zirconium dialuminide in Fddd, no. 70
functional: DFT (PBE)
average volume per atom: 19.0 Å³ per atom

Al3PAsSb in Imm2, no. 44
functional: SevenNet-0 (machine-learned potential)
average volume per atom: 24.3 Å³ per atom

ordered Hf0.75Zr0.25O2 in Cmmm, no. 65, at 15 GPa
functional: r2SCAN meta-GGA
average volume per atom: 10.2 Å³ per atom

TiZrSr2O6 in I4/m, no. 87
functional: DFT (PBE)
average volume per atom: 13.2 Å³ per atom

ordered Hf0.5Ti0.5O2 in P-4m2, no. 115
functional: SevenNet-l3i5 (machine-learned potential)
average volume per atom: 10.7 Å³ per atom

Al7Ag in C2/m, no. 12, at 3 GPa
functional: PET-MAD-S 1.6 (machine-learned potential)
average volume per atom: 15.5 Å³ per atom

SnGeSi2O8 in Pm, no. 6, at 5 GPa
functional: MACE-MPA-0 (machine-learned potential)
average volume per atom: 9.4 Å³ per atom

nickel hexathiohypodiphosphate in C2/m, no. 12, -1% biaxial strain in the (001) plane
functional: PBE+D3(BJ)
average volume per atom: 17.4 Å³ per atom